{"formula": "AlCuNi₂", "sg": "Fm-3m", "xc": "MACE-MPA-0 (machine-learned potential)", "lowest q = 0 optical phonon frequency ν_opt (minus sign if imaginary) [1/cm]": 173.2}
{"formula": "ordered Ga₀.₂Al₀.₈As₀.₈Sb₀.₂", "sg": "I-4m2", "xc": "MS-PBEl", "effective mass of electrons [m_0]": 0.14}